Computed values

Crystal; Case; Method; Remark; Stable charge across the gap of 4H-SiC [e]
a regular O atom (as a self-trapping site) near the interface of SiO2 on the polar faces of 4H-SiC; 1.0 Å into the amorphous SiO2 from interface 1, the Si face, (0001), of 4H-SiC against SiO2, at a site bonded to 2 Si; DFT (r2SCAN); "one site in one model; shallow levels aren't counted"; 0.00